{"formula": "Ca2In2S5", "sg": "P-3m1", "xc": "r²SCAN+rVV10 shifted to the HSE06 gap", "calculated optical absorption onset relative to E_g [eV]": 0.58, "absorption threshold for vertical transitions at α = 10 μm⁻¹ [eV]": 3.77, "coefficient of direct absorption for 589 nm light [per μm]": 0.41, "photovoltaic efficiency limit of a 0.5 μm film from direct optical transitions [%]": 16.4}
{"formula": "MgCu5O8", "sg": "No. 216", "xc": "r2SCAN", "shear modulus of elasticity [GPa]": 65.8, "Young modulus [GPa]": 176, "Poisson ratio": 0.34, "ρ [g/cc]": 5.55, "B [GPa]": 180, "universal elastic anisotropy index": 0.25}
{"formula": "ScCoNi2C", "sg": "P4/mmm", "xc": "r2SCAN", "carbon electric field gradient (V_zz) [×10²¹ V/m²]": -0.30, "asymmetry parameter η of the C EFG tensor": 0.00}
{"formula": "Ti2Gd2O5Te2", "sg": "No. 139", "xc": "r²SCAN+rVV10", "magnetic moment per atom [μB per atom]": 0.0}
{"formula": "AgZr7", "sg": "No. 225", "xc": "r2SCAN", "ε_2 at 0.5 eV excluding the intraband (Drude) term": 114, "ε_2 at 0.75 eV excluding the intraband (Drude) term": 67, "ε_2 at 1 eV excluding the intraband (Drude) term": 46, "ε_2 at 1.25 eV excluding the intraband (Drude) term": 40, "ε_2 at 1.5 eV excluding the intraband (Drude) term": 30, "ε_2 at 2 eV excluding the intraband (Drude) term": 14}
{"formula": "In5Au6", "sg": "No. 65", "xc": "r2SCAN", "free-carrier plasma energy without interband screening [eV]": 6.27, "lowest principal unscreened plasma frequency [eV]": 5.34, "first (lowest) plasmon energy [eV]": 10.36, "localized surface plasmon resonance quality factor −ε_1/ε_2 at 633 nm": 1.6, "solar absorptance at zero transmittance [%]": 18, "visible transmittance T_vis at a film thickness of 10 nm [%]": 22}
{"formula": "KGeSe3", "sg": "P-1", "xc": "r²SCAN+rVV10", "effective mass of holes at 26° to the bc-plane normal [m0]": 0.57, "hole effective mass at 19° from [10−1] [m0]": 2.6, "hole effective mass at 9° from [1−11] [m0]": 4.3}
{"formula": "Al6Ni6Zr", "sg": "No. 71", "xc": "r2SCAN", "plasma energy ħω_p [eV]": 3.18, "√⟨v_F²⟩ [×10⁵ m/s]": 3.35, "ρ_0λ product [×10⁻¹⁶ Ω m²]": 18.9, "plasma frequency along the direction where it is lowest [eV]": 2.37, "maximum plasma frequency [eV]": 4.36, "resistivity scaling figure of merit ρλ for the best axis [×10⁻¹⁶ Ω m²]": 11.6}
{"formula": "Ga2CoTeO8", "sg": "No. 65", "xc": "r²SCAN with spin–orbit coupling", "magnetocrystalline anisotropy K [MJ/m³]": 0.0094, "magnetocrystalline anisotropy (MCA) [meV per magnetic atom]": 0.0071}
{"formula": "Rh3NbHf4", "sg": "No. 47", "xc": "r2SCAN", "Hf 5d PDOS per atom integrated over occupied states": 2.9, "occupied Hf 5d band center relative to the Fermi level [eV]": -2.65, "Nb 4d PDOS per atom integrated over occupied states": 4.6, "occupied Nb 4d band center relative to the Fermi level [eV]": -1.45, "Rh 4d PDOS per atom integrated over occupied states": 8.3, "occupied Rh 4d band center relative to the Fermi level [eV]": -3.32}
{"formula": "CaRbH2F", "sg": "No. 123", "xc": "r2SCAN", "hole effective mass m_h* in the (001) plane [m0]": 1.1, "hole effective mass along c [m0]": 2.1}
{"formula": "Na2AgMnF8", "sg": "Cmmm", "xc": "r²SCAN+U", "formation energy per atom [eV/atom]": -2.4}
{"formula": "TiMnBi2O6", "sg": "No. 6", "xc": "r²SCAN+U", "Bi 6s PDOS per atom integrated over occupied states": 1.7, "barycentre of the filled part of the Bi 6s band referenced to the valence band edge E_v [eV]": -9.13, "Bi 6p PDOS per atom integrated over occupied states": 1.4, "barycentre of the filled part of the Bi 6p band referenced to the valence band edge E_v [eV]": -4.30, "Mn 3d PDOS per atom integrated over occupied states": 5.2, "barycentre of the filled part of the Mn 3d band referenced to the valence band edge E_v [eV]": -2.02}
{"formula": "PbP2O6", "sg": "P21/c", "xc": "r2SCAN", "distance to the convex hull [meV per atom]": 0.0, "cohesive energy E_c [eV/atom]": 5.15, "ρ [g/cc]": 4.74, "formation energy E_f calculated with spin–orbit coupling (SOC) [eV/atom]": -2.146, "experiment": "PbP2O6 (amorphous): density 5 g/cm³ (melt-quenched glass)"}
{"formula": "CrLa2O6", "sg": "No. 15", "xc": "r²SCAN shifted to the HSE06 gap", "absorption threshold for vertical transitions at α = 1 μm⁻¹ [eV]": 3.36, "calculated optical absorption onset relative to E_g [eV]": 0.06, "absorption threshold for vertical transitions at α = 10 μm⁻¹ [eV]": 3.69, "coefficient of direct absorption for 589 nm light [per μm]": 0.00, "photovoltaic efficiency limit of a 0.5 μm film from direct optical transitions [%]": 1.9}
{"formula": "Ba3PbF8", "sg": "I4/mmm", "xc": "r2SCAN", "hole effective mass m_h* in the (001) plane [m0]": 3.1}
{"formula": "HoBe13", "sg": "Fm-3c", "xc": "r2SCAN", "free-carrier plasma energy without interband screening [eV]": 4.24, "first (lowest) plasmon energy [eV]": 17.75, "solar absorptance at zero transmittance [%]": 46, "visible transmittance T_vis at a film thickness of 10 nm [%]": 28, "avg. Im ε_inter for λ from 800 to 2500 nm": 19}
{"formula": "SnMg14Ca", "sg": "No. 38", "xc": "r2SCAN", "Sn 5s PDOS per atom integrated over occupied states": 1.8, "occupied Sn 5s band center relative to the Fermi level [eV]": -7.35, "Sn 5p PDOS per atom integrated over occupied states": 4.2, "occupied Sn 5p band center relative to the Fermi level [eV]": -2.56}
{"formula": "Fr2AlTe3O12", "sg": "R-3m", "xc": "HSE06", "maximum absolute local magnetic moment on O (atomic-sphere integration) [μ_B]": 0.15}
{"formula": "KTlI2", "sg": "R-3m", "xc": "r²SCAN+rVV10", "first-neighbor distance r(K–I) [Å]": 3.49, "first-neighbor distance r(Tl–I) [Å]": 3.50}
{"formula": "ErOCl", "sg": "R-3m", "xc": "r²SCAN+rVV10", "energy separation between the two highest valence bands [eV]": 0.30}
{"formula": "InTl2RbCl6", "sg": "No. 148", "xc": "r²SCAN+rVV10", "first-neighbor distance r(In–Cl) [Å]": 2.52, "first-neighbor distance r(Rb–Cl) [Å]": 3.17, "first-neighbor distance r(Tl–Cl) [Å]": 3.21}
{"formula": "RbFeBP2O9H", "sg": "No. 14", "xc": "r²SCAN+U", "V/N [Å^3/atom]": 12}
{"formula": "CsRb2SiF7", "sg": "P4/mbm", "xc": "r2SCAN", "cesium electric field gradient (V_zz) [×10²¹ V/m²]": -5.12, "asymmetry parameter η of the Cs EFG tensor": 0.00, "Cs NQCC (absolute value) [MHz]": 0.425, "highest nuclear quadrupole resonance frequency of cesium [MHz]": 0.091, "rubidium electric field gradient (V_zz) [×10²¹ V/m²]": -1.03, "asymmetry parameter η of the Rb EFG tensor": 0.60}
{"formula": "C5H11NO5", "sg": "No. 9", "xc": "r²SCAN+rVV10", "energy separation between the two highest valence bands [eV]": 0.00}
{"formula": "AmK6O6", "sg": "No. 148", "xc": "r2SCAN", "magnetisation μ_0M [T]": 0.14}
{"formula": "Pt4Sn", "sg": "I4/m", "xc": "r2SCAN", "electronic density of states N(E_F) with SO coupling [per eV per atom]": 0.68}
{"formula": "RbPHS3", "sg": "C2/m", "xc": "r²SCAN shifted to the HSE06 gap", "refractive index along the b axis at 589 nm": 2.06, "index of refraction at 7° to the a-axis for a wavelength of 589 nm": 2.11, "principal refractive index at 589 nm (axis nearly normal to the ab plane)": 2.27}
{"formula": "Al3PtY3", "sg": "No. 12", "xc": "r2SCAN", "width of the photon-energy range with hyperbolic dispersion [eV]": 0.00, "avg. Im ε_inter for λ from 800 to 2500 nm": 36}
{"formula": "MnSrF6", "sg": "No. 148", "xc": "r²SCAN+U", "first-neighbor distance r(Mn–F) [Å]": 1.81, "first-neighbor distance r(Sr–F) [Å]": 2.45}
{"formula": "Hf3TiSn2C2", "sg": "P3m1", "xc": "r2SCAN", "V/N [Å^3/atom]": 17}
{"formula": "VYF6", "sg": "No. 225", "xc": "r²SCAN+U", "opposite-spin valence band edge below the VBM [eV]": 3.41, "fully spin-polarised energy range at the bottom of the conduction band [eV]": 1.21}